Within PET-OMat-S (machine-learned potential), V4Re5 (I4/mmm) is found to have a Hill-averaged shear modulus GH of 133.1 GPa, a Hill Young's modulus EH of 343.7 GPa, a stiffness matrix element C11 of 442.4 GPa, a stiffness matrix element C12 of 198.0 GPa, a stiffness matrix element C13 of 183.7 GPa and a stiffness matrix element C33 of 457.9 GPa.